Computed values

We ran transition-state theory on PBE0-D3(BJ) on the gas-phase reaction WHF4 → WF3 + HF (remark: not checked against measurements; the products need a change of spin) and found that its log10 of the first-order rate coefficient at the high-pressure limit, in s⁻¹, at 200 °C is -8.0, its log10 of the first-order rate coefficient at the high-pressure limit, in s⁻¹, at 300 °C is -4.2 and its log10 of the first-order rate coefficient at the high-pressure limit, in s⁻¹, at 400 °C is -1.6.